a zero-bias junction of FE Hf<sub>0.5</sub>Zr<sub>0.5</sub>O<sub>2</sub>(001) (Pca2_1) with Nb-terminated NbN(111) on both sides (8 cation planes thick, ordered alloy, rock-salt NbN strained to fit the film, abrupt single-domain model, polarization counted from cubic fluorite, polarized from bottom to top, with one O moved from the film's outermost layer into the electrode at the bottom interface, one per 79 Å², neutral cell) was studied in r²SCAN+rVV10 (remark: not checked against measurements; an electrode reconstructed; the defect may be spread over several sites), where its net electrons gained by the bottom electrode's host atoms from the defect (QTAIM) equals 0.15, its ΔN<sub>e</sub> (Bader, defect to top electrode's own atoms) equals 0.01, its Q<sub>Bader</sub> (moved O) equals -1.34 e and its insertion depth of the moved O relative to the first metal plane of the electrode equals 1.42 Å.